Calculated properties

- Cd2ZrSnO6 (P4/mmm): DFT (PBEsol) atomic volume 13.3 Å3/atom
- Hf<sub>2</sub>TiNbN<sub>4</sub> (Pmn2<sub>1</sub>), -1% (001) biaxial strain: PET-OMAD-S (machine-learned potential) atomic volume 10.5 Å3/atom